DFT results

## monoclinic Al₆AsSb₅ (space group C2, #5)
r2SCAN results
calculated bandgap energy: 1.44 eV

## Ag3Sc2AlO6 (space group C2/m)
MACE-MPA-0+D3(BJ) (machine-learned potential) results
isotropic shear modulus μ (Hill approximation): 54.80 GPa
E_Hill: 145.3 GPa
highest Gamma-point phonon wavenumber of the calculated cell: 635.5 1/cm
mixing energy relative to AgAlO₂ and AgScO₂ in the R3̄m structure: 25.55 meV/atom
VRH Poisson's ratio: 0.326
speed of sound (longitudinal, polycrystalline): 6.071 km/s

## monoclinic ReZrSe₄ (space group C2/m, #12)
MACE-MPA-0 (machine-learned potential) results
remark: doubtful: it includes the strain energy of another functional's geometry
formation energy: -0.73 eV/atom

## LaScAl2 (space group Fm-3m), neutral La-on-Al antisite, 64-atom cell, from the pure elements
r2SCAN results
formation enthalpy: 1.32 eV